PBEsol predicts that monoclinic scandium niobate (ScNbO₄) (#15) has an energy relative to the P-4m2 structure of -89.33 meV/atom.